Relaxed structures from a DFT study of H2O adsorbed on Ru(0001) precovered with 1.3 dmpd per nm²

They can include metastable forms and reference structures, such as a clean host or a free molecule. Learned potentials proposed many of the starting structures, and made any amorphous part.

A slab (C14H24ORu100), relaxed in rev-vdW-DF2 with the first 50 atoms held:
139
Lattice="13.5531 0 0 -6.7765 11.7373 0 0 0 25" pbc="T T F"
Ru 0 1.565 6
Ru 2.711 1.565 6
Ru 5.421 1.565 6
Ru 8.132 1.565 6
Ru 10.842 1.565 6
Ru -1.355 3.912 6
Ru 1.355 3.912 6
Ru 4.066 3.912 6
Ru 6.777 3.912 6
Ru 9.487 3.912 6
Ru -2.711 6.26 6
Ru 0 6.26 6
Ru 2.711 6.26 6
Ru 5.421 6.26 6
Ru 8.132 6.26 6
Ru -4.066 8.607 6
Ru -1.355 8.607 6
Ru 1.355 8.607 6
Ru 4.066 8.607 6
Ru 6.776 8.607 6
Ru -5.421 10.955 6
Ru -2.711 10.955 6
Ru 0 10.955 6
Ru 2.711 10.955 6
Ru 5.421 10.955 6
Ru 1.355 0.782 8.138
Ru 4.066 0.782 8.138
Ru 6.777 0.782 8.138
Ru 9.487 0.782 8.138
Ru 12.198 0.782 8.138
Ru 0 3.13 8.138
Ru 2.711 3.13 8.138
Ru 5.421 3.13 8.138
Ru 8.132 3.13 8.138
Ru 10.843 3.13 8.138
Ru -1.355 5.477 8.138
Ru 1.355 5.477 8.138
Ru 4.066 5.477 8.138
Ru 6.777 5.477 8.138
Ru 9.487 5.477 8.138
Ru -2.711 7.825 8.138
Ru 0 7.825 8.138
Ru 2.711 7.825 8.138
Ru 5.421 7.825 8.138
Ru 8.132 7.825 8.138
Ru -4.066 10.172 8.138
Ru -1.355 10.172 8.138
Ru 1.355 10.172 8.138
Ru 4.066 10.172 8.138
Ru 6.777 10.172 8.138
Ru 5.429 6.258 10.247
Ru 5.428 10.959 10.23
Ru -0.004 1.566 10.282
Ru 2.709 1.568 10.278
Ru 5.426 1.559 10.251
Ru 8.13 1.564 10.295
Ru 10.842 1.559 10.269
Ru -1.355 3.913 10.274
Ru 1.351 3.911 10.273
Ru 4.064 3.91 10.274
Ru 6.783 3.914 10.285
Ru 9.491 3.912 10.281
Ru -2.707 6.253 10.282
Ru 0 6.255 10.278
Ru 2.709 6.26 10.282
Ru 8.127 6.251 10.27
Ru -4.071 8.6 10.275
Ru -1.352 8.603 10.27
Ru 1.347 8.606 10.265
Ru 4.069 8.616 10.265
Ru 6.765 8.601 10.275
Ru 2.715 10.947 10.271
Ru -5.412 10.959 10.276
Ru -2.717 10.957 10.265
Ru -0.008 10.958 10.28
Ru 1.328 0.797 12.324
Ru 6.824 0.761 12.348
Ru 9.466 0.771 12.325
Ru -0.008 3.119 12.335
Ru 5.41 3.119 12.335
Ru 10.861 3.129 12.333
Ru -1.347 5.467 12.344
Ru 1.347 5.472 12.336
Ru 9.499 5.492 12.332
Ru 0.038 7.798 12.334
Ru 2.66 7.83 12.343
Ru 8.151 7.807 12.323
Ru -4.097 10.136 12.343
Ru 1.357 10.163 12.322
Ru 6.804 10.174 12.341
Ru 4.016 0.805 12.445
Ru 12.192 0.808 12.357
Ru 8.145 3.136 12.364
Ru 2.698 3.16 12.355
Ru 4.043 5.474 12.352
Ru 6.806 5.459 12.355
Ru -2.718 7.785 12.351
Ru -1.352 10.134 12.413
Ru 4.049 10.193 12.433
Ru 5.451 7.79 12.476
C 4.146 2.322 14.13
C 5.383 6.24 14.098
C -2.672 9.547 14.141
C 5.402 10.748 14.116
H 4.383 5.735 14.338
H -3.705 10.003 14.287
H 6.448 10.297 14.256
C 5.189 0.085 14.361
H 5.156 2.803 14.351
C 4.349 8.459 14.38
H 6.175 0.592 14.519
H 3.34 2.977 14.533
H 6.212 5.569 14.451
H 3.362 7.954 14.534
C -1.534 10.371 14.538
H 12.192 0.031 14.557
C 4.024 0.924 14.565
C 5.513 7.619 14.586
H -2.682 8.529 14.584
C 4.282 9.915 14.551
H 8.92 2.41 14.734
O 8.275 3.155 14.721
H 8.841 3.959 14.763
H 1.95 1.016 15.169
H 7.593 7.512 15.166
H -0.288 8.747 15.252
H 3.054 11.516 15.334
H 0.436 10.373 15.391
C 2.908 0.601 15.527
C 6.642 7.938 15.532
C -0.501 9.805 15.474
H 2.362 9.881 15.515
C 3.294 10.462 15.544
H 6.783 9.014 15.687
H -4.001 11.264 15.698
H 3.132 1.065 16.505
H 6.426 7.486 16.518
H -0.852 9.88 16.521
H 3.704 10.391 16.57

A slab (C14H24ORu100), relaxed in rev-vdW-DF2 with the first 50 atoms held:
139
Lattice="13.5531 0 0 -6.7765 11.7373 0 0 0 25" pbc="T T F"
Ru 0 1.565 6
Ru 2.711 1.565 6
Ru 5.421 1.565 6
Ru 8.132 1.565 6
Ru 10.842 1.565 6
Ru -1.355 3.912 6
Ru 1.355 3.912 6
Ru 4.066 3.912 6
Ru 6.777 3.912 6
Ru 9.487 3.912 6
Ru -2.711 6.26 6
Ru 0 6.26 6
Ru 2.711 6.26 6
Ru 5.421 6.26 6
Ru 8.132 6.26 6
Ru -4.066 8.607 6
Ru -1.355 8.607 6
Ru 1.355 8.607 6
Ru 4.066 8.607 6
Ru 6.776 8.607 6
Ru -5.421 10.955 6
Ru -2.711 10.955 6
Ru 0 10.955 6
Ru 2.711 10.955 6
Ru 5.421 10.955 6
Ru 1.355 0.782 8.138
Ru 4.066 0.782 8.138
Ru 6.777 0.782 8.138
Ru 9.487 0.782 8.138
Ru 12.198 0.782 8.138
Ru 0 3.13 8.138
Ru 2.711 3.13 8.138
Ru 5.421 3.13 8.138
Ru 8.132 3.13 8.138
Ru 10.843 3.13 8.138
Ru -1.355 5.477 8.138
Ru 1.355 5.477 8.138
Ru 4.066 5.477 8.138
Ru 6.777 5.477 8.138
Ru 9.487 5.477 8.138
Ru -2.711 7.825 8.138
Ru 0 7.825 8.138
Ru 2.711 7.825 8.138
Ru 5.421 7.825 8.138
Ru 8.132 7.825 8.138
Ru -4.066 10.172 8.138
Ru -1.355 10.172 8.138
Ru 1.355 10.172 8.138
Ru 4.066 10.172 8.138
Ru 6.777 10.172 8.138
Ru 5.428 1.57 10.23
Ru -1.353 8.605 10.246
Ru -0.009 1.566 10.279
Ru 2.714 1.556 10.278
Ru 8.141 1.568 10.275
Ru 10.837 1.567 10.264
Ru -1.351 3.905 10.253
Ru 1.353 3.913 10.285
Ru 4.067 3.903 10.278
Ru 6.771 3.915 10.275
Ru 9.487 3.915 10.278
Ru -2.713 6.259 10.272
Ru 0.009 6.258 10.279
Ru 2.712 6.256 10.281
Ru 5.423 6.261 10.279
Ru 8.126 6.257 10.275
Ru -4.065 8.607 10.281
Ru 1.352 8.598 10.276
Ru 4.068 8.6 10.276
Ru 6.774 8.601 10.279
Ru -0.011 10.947 10.275
Ru 2.706 10.947 10.275
Ru -5.43 10.954 10.265
Ru -2.707 10.963 10.264
Ru 5.422 10.95 10.271
Ru 9.455 0.744 12.342
Ru 1.356 0.772 12.324
Ru 6.803 0.785 12.339
Ru 2.669 3.12 12.323
Ru 5.432 3.138 12.345
Ru 8.104 3.144 12.323
Ru -1.345 5.462 12.344
Ru 1.35 5.481 12.336
Ru 6.789 5.467 12.33
Ru 2.701 7.838 12.333
Ru 5.44 7.832 12.337
Ru 8.125 7.82 12.337
Ru 6.813 10.143 12.334
Ru -4.119 10.177 12.343
Ru 1.375 10.153 12.322
Ru 12.2 0.744 12.415
Ru 4.05 0.797 12.432
Ru 0.056 3.127 12.352
Ru 10.792 3.155 12.447
Ru 4.067 5.464 12.364
Ru 9.47 5.507 12.355
Ru -2.733 7.82 12.354
Ru 0.034 7.79 12.361
Ru 4.058 10.128 12.355
Ru -1.326 10.138 12.473
C 10.876 0.148 14.139
C 5.392 1.369 14.116
C -2.64 4.655 14.127
C -1.391 8.596 14.1
H 9.843 0.603 14.287
H 6.438 0.926 14.261
H -1.631 5.139 14.348
H -2.39 8.089 14.339
C 11.959 2.422 14.368
C -2.432 10.815 14.384
C 12.014 0.97 14.54
H -0.609 2.928 14.53
H 10.103 5.311 14.522
H -0.561 7.929 14.456
H -3.417 10.308 14.539
C 4.273 0.534 14.551
H 5.397 2.393 14.55
C 10.792 3.258 14.567
C -1.265 9.977 14.584
H 4.089 10.866 14.579
O 4.078 5.55 14.689
H 3.268 6.1 14.774
H 4.824 6.185 14.771
H 8.72 3.364 15.177
H 0.811 9.86 15.172
H 6.487 11.085 15.248
H 3.04 2.143 15.316
H 0.424 0.976 15.406
C 13.043 0.402 15.478
H 2.342 0.508 15.487
C 3.274 1.088 15.529
C 9.675 2.936 15.529
C -0.137 10.298 15.531
H 9.533 1.861 15.69
H 0.012 11.375 15.675
H 12.685 0.466 16.523
H 9.907 3.389 16.511
H -0.361 9.859 16.52
H 3.669 1.018 16.56

A slab (C14H24ORu100), relaxed in rev-vdW-DF2 with the first 50 atoms held:
139
Lattice="13.5531 0 0 -6.7765 11.7373 0 0 0 25" pbc="T T F"
Ru 0 1.565 6
Ru 2.711 1.565 6
Ru 5.421 1.565 6
Ru 8.132 1.565 6
Ru 10.842 1.565 6
Ru -1.355 3.912 6
Ru 1.355 3.912 6
Ru 4.066 3.912 6
Ru 6.777 3.912 6
Ru 9.487 3.912 6
Ru -2.711 6.26 6
Ru 0 6.26 6
Ru 2.711 6.26 6
Ru 5.421 6.26 6
Ru 8.132 6.26 6
Ru -4.066 8.607 6
Ru -1.355 8.607 6
Ru 1.355 8.607 6
Ru 4.066 8.607 6
Ru 6.776 8.607 6
Ru -5.421 10.955 6
Ru -2.711 10.955 6
Ru 0 10.955 6
Ru 2.711 10.955 6
Ru 5.421 10.955 6
Ru 1.355 0.782 8.138
Ru 4.066 0.782 8.138
Ru 6.777 0.782 8.138
Ru 9.487 0.782 8.138
Ru 12.198 0.782 8.138
Ru 0 3.13 8.138
Ru 2.711 3.13 8.138
Ru 5.421 3.13 8.138
Ru 8.132 3.13 8.138
Ru 10.843 3.13 8.138
Ru -1.355 5.477 8.138
Ru 1.355 5.477 8.138
Ru 4.066 5.477 8.138
Ru 6.777 5.477 8.138
Ru 9.487 5.477 8.138
Ru -2.711 7.825 8.138
Ru 0 7.825 8.138
Ru 2.711 7.825 8.138
Ru 5.421 7.825 8.138
Ru 8.132 7.825 8.138
Ru -4.066 10.172 8.138
Ru -1.355 10.172 8.138
Ru 1.355 10.172 8.138
Ru 4.066 10.172 8.138
Ru 6.777 10.172 8.138
Ru -2.706 6.253 10.226
Ru 6.775 8.605 10.249
Ru -0.008 10.944 10.233
Ru 0.003 1.569 10.274
Ru 2.71 1.567 10.275
Ru 5.424 1.566 10.27
Ru 8.123 1.562 10.265
Ru 10.852 1.563 10.25
Ru -1.346 3.921 10.274
Ru 1.358 3.911 10.273
Ru 4.06 3.915 10.272
Ru 6.775 3.919 10.277
Ru 9.479 3.903 10.29
Ru -0.008 6.261 10.281
Ru 2.713 6.263 10.275
Ru 5.42 6.265 10.278
Ru 8.133 6.275 10.28
Ru -4.061 8.599 10.265
Ru -1.362 8.607 10.28
Ru 1.36 8.598 10.276
Ru 4.063 8.608 10.277
Ru -5.42 10.951 10.281
Ru -2.709 10.955 10.273
Ru 2.708 10.967 10.281
Ru 5.421 10.967 10.28
Ru 1.36 0.782 12.334
Ru 4.035 0.8 12.328
Ru 0.031 3.141 12.322
Ru 2.72 3.106 12.331
Ru 5.391 3.158 12.33
Ru 8.104 3.167 12.346
Ru 6.767 5.435 12.333
Ru -1.343 5.464 12.339
Ru 4.088 5.478 12.33
Ru 9.481 5.46 12.337
Ru 0.017 7.83 12.317
Ru 2.726 7.843 12.331
Ru 1.364 10.143 12.349
Ru 4.042 10.148 12.32
Ru -4.042 10.214 12.347
Ru -1.362 10.186 12.336
Ru 6.749 0.792 12.417
Ru 12.249 0.776 12.365
Ru 10.873 3.143 12.356
Ru 1.355 5.488 12.364
Ru -2.677 7.833 12.429
Ru 5.384 7.816 12.368
Ru 6.758 10.203 12.36
Ru 9.529 0.783 12.462
Ru 8.097 7.822 12.471
C 10.855 1.624 14.084
C -2.872 6.409 14.123
C 6.776 8.644 14.098
C 0.172 11.161 14.148
C 8.403 1.478 14.348
H 10.825 2.754 14.312
H 9.77 5.732 14.264
H 6.821 9.761 14.346
H 1.082 10.491 14.289
C -4.334 8.458 14.377
C 7.099 0.827 14.528
H 11.834 1.23 14.466
H 8.363 2.593 14.481
C -3.032 7.8 14.546
H 5.787 8.248 14.456
H -4.289 9.567 14.525
C 9.698 0.869 14.581
H -1.991 5.89 14.559
C 7.918 7.855 14.584
H -0.705 10.654 14.588
O 1.461 5.454 14.694
H 1.75 4.518 14.777
H 2.291 5.978 14.76
H 6.803 6.101 15.182
H 3.987 10.834 15.212
H 5.085 1.064 15.286
H 6.05 2.559 15.286
H -1.025 8.078 15.321
C 6.096 1.469 15.452
C 7.641 6.723 15.54
C -2.06 8.384 15.539
H -2.115 9.484 15.535
C 3.177 11.494 15.566
H 8.508 6.072 15.701
H 2.293 10.877 15.762
H 10.271 0.197 16.529
H 6.377 1.295 16.508
H 7.357 7.146 16.521
H -2.313 8.047 16.562

A slab (C14H24ORu100), relaxed in rev-vdW-DF2 with the first 50 atoms held:
139
Lattice="13.5531 0 0 -6.7765 11.7373 0 0 0 25" pbc="T T F"
Ru 0 1.565 6
Ru 2.711 1.565 6
Ru 5.421 1.565 6
Ru 8.132 1.565 6
Ru 10.842 1.565 6
Ru -1.355 3.912 6
Ru 1.355 3.912 6
Ru 4.066 3.912 6
Ru 6.777 3.912 6
Ru 9.487 3.912 6
Ru -2.711 6.26 6
Ru 0 6.26 6
Ru 2.711 6.26 6
Ru 5.421 6.26 6
Ru 8.132 6.26 6
Ru -4.066 8.607 6
Ru -1.355 8.607 6
Ru 1.355 8.607 6
Ru 4.066 8.607 6
Ru 6.776 8.607 6
Ru -5.421 10.955 6
Ru -2.711 10.955 6
Ru 0 10.955 6
Ru 2.711 10.955 6
Ru 5.421 10.955 6
Ru 1.355 0.782 8.138
Ru 4.066 0.782 8.138
Ru 6.777 0.782 8.138
Ru 9.487 0.782 8.138
Ru 12.198 0.782 8.138
Ru 0 3.13 8.138
Ru 2.711 3.13 8.138
Ru 5.421 3.13 8.138
Ru 8.132 3.13 8.138
Ru 10.843 3.13 8.138
Ru -1.355 5.477 8.138
Ru 1.355 5.477 8.138
Ru 4.066 5.477 8.138
Ru 6.777 5.477 8.138
Ru 9.487 5.477 8.138
Ru -2.711 7.825 8.138
Ru 0 7.825 8.138
Ru 2.711 7.825 8.138
Ru 5.421 7.825 8.138
Ru 8.132 7.825 8.138
Ru -4.066 10.172 8.138
Ru -1.355 10.172 8.138
Ru 1.355 10.172 8.138
Ru 4.066 10.172 8.138
Ru 6.777 10.172 8.138
Ru 4.072 3.917 10.229
Ru -2.706 10.953 10.246
Ru -0.009 1.565 10.267
Ru 2.714 1.574 10.264
Ru 5.411 1.558 10.275
Ru 8.127 1.556 10.276
Ru 10.844 1.561 10.271
Ru -1.363 3.915 10.279
Ru 1.358 3.902 10.273
Ru 6.785 3.916 10.276
Ru 9.482 3.914 10.265
Ru -2.705 6.253 10.253
Ru -0.002 6.26 10.29
Ru 2.713 6.255 10.273
Ru 5.416 6.262 10.283
Ru 8.13 6.263 10.278
Ru -4.068 8.606 10.273
Ru -1.348 8.609 10.275
Ru 1.358 8.604 10.275
Ru 4.066 8.608 10.274
Ru 6.771 8.606 10.274
Ru -0.004 10.946 10.276
Ru 2.715 10.948 10.283
Ru 5.419 10.95 10.28
Ru -5.422 10.954 10.283
Ru 1.305 0.787 12.344
Ru 6.795 0.765 12.323
Ru 12.236 0.756 12.335
Ru 0 3.121 12.326
Ru 5.446 3.133 12.34
Ru 8.101 3.093 12.343
Ru -1.303 5.471 12.349
Ru 1.326 5.482 12.33
Ru 6.75 5.49 12.325
Ru -2.704 7.809 12.341
Ru 0.017 7.831 12.337
Ru 2.709 7.823 12.339
Ru 5.413 7.814 12.336
Ru 1.359 10.168 12.338
Ru 4.073 10.161 12.344
Ru 6.769 10.167 12.336
Ru 9.479 0.742 12.352
Ru 2.693 3.147 12.432
Ru 10.844 3.093 12.417
Ru 4.063 5.502 12.354
Ru 9.439 5.503 12.445
Ru 8.117 7.855 12.354
Ru -1.318 10.135 12.361
Ru -4.088 10.166 12.354
Ru 4.098 0.747 12.471
C 9.527 2.495 14.14
C 4.029 3.704 14.12
C -3.989 7.002 14.128
C -2.742 10.932 14.092
H 8.493 2.95 14.285
H 5.077 3.258 14.256
H -3.742 10.424 14.332
C 2.99 1.41 14.374
C 10.607 4.771 14.375
H -2.976 7.476 14.354
H 2.006 0.9 14.527
C 10.661 3.32 14.546
H 8.757 7.661 14.523
H -1.912 10.264 14.45
C 4.157 0.575 14.581
H 9.517 1.475 14.579
C 2.915 2.865 14.554
H 4.037 4.724 14.562
H -1.972 5.28 14.56
C 9.436 5.606 14.566
H 0.158 6.505 14.701
H 6.235 0.469 15.17
H 11.928 1.706 15.246
H 7.361 5.715 15.166
H -0.935 3.348 15.426
H 1.676 4.457 15.373
C 5.283 0.897 15.53
H 0.988 2.816 15.497
C 11.695 2.756 15.481
C 1.918 3.398 15.545
C 8.314 5.285 15.521
H 5.423 1.974 15.682
H 8.169 4.21 15.683
O -0.034 6.527 15.67
H 0.402 7.345 15.964
H 5.062 0.449 16.516
H 11.329 2.808 16.524
H 8.543 5.737 16.503
H 2.319 3.299 16.572
